Calculated properties

Calculations on the reaction MoH2Cp2* → MoH2(cyclo[CCHCHCHCH])(Cp)* + H* on Mo(110) precovered with 10.3 CO per nm² (1.75 nm² cell) with optB88-vdW//rev-vdW-DF2 (remark: the same calculation in rev-vdW-DF2 missed its lab check on clean surfaces' barriers; an adsorbate's ring lies on the surface, and has nearly left its metal; an adsorbed state may be short-lived; the barrier may be far too high, as the path may not begin at the reactant's lowest pose) yield an Ea from the adsorbed reactant of 1.07 eV. Calculations on the reaction Rh(MeCp)(chd)* → Rh(cyclo[C(CH2)CHCHCHCH])(chd)* + H* on Rh(211) precovered with 7.9 NH per nm² (1.78 nm² cell, chd: 1,3-cyclohexadiene) with RPBE//rev-vdW-DF2 (remark: the reactant is unbound in this method, so this means little) yield an Ea from the adsorbed reactant of 1.99 eV. Calculations on *RuOF4 → *RuF4 + *O on C2H5*-precovered Ru(0001), 4.9 C2H5* nm⁻² (in-plane cell area 1.02 nm²) with optB88-vdW//rev-vdW-DF2 (remark: the same calculation in rev-vdW-DF2 missed its lab check on clean surfaces' barriers; the layer has a lower arrangement that the search missed; the saddle has no imaginary mode on a rigid slab; the search may have missed a lower arrangement of the layer) yield an Ea from the adsorbed reactant of 0.21 eV and a ΔΔE_TS (covered − clean, each vs. gas phase) of -0.09 eV. Calculations on H transfer from adsorbed CH3CH2I to the surface, leaving adsorbed CH2CH2I, on Ir(111) already bearing 1.9 MeCp ligands per square nanometer (in-plane cell area 1.61 nm²) with rev-vdW-DF2 (remark: this method missed its lab check on clean surfaces' barriers; further bonds break past the saddle) yield an Ea from the adsorbed reactant of 0.40 eV and a reverse barrier height, Eb,rev, from products at infinite separation on the surface of 0.41 eV. Calculations on CH2NH(ads) → CH2N(ads) + H(ads) on CoSi2(110) with mixed Co/Si termination with RPBE//rev-vdW-DF2 yield an Ea from the adsorbed reactant of 1.42 eV and an Ea,app (from the gas-phase reactant) of 0.10 eV.